Within PBEsol, TlSbCl6 (space group C2/m) is found to have a formation enthalpy of -0.83 eV atom⁻¹. Within LDA, TaVPt6 (space group #65) is found to have a magnetic moment of 0.03 μB/atom.